Computed values

Task: estimate the r2SCAN result for F at the Σ5 (001) twist grain boundary in bcc Mo (most stable site, one solute atom per 0.99 nm²).
Answer: solute-to-nearest-Mo distance for the F solute 2.28 Å, Q_Bader(F solute) -0.83 e and V_Vor(F solute) 12.5 Å³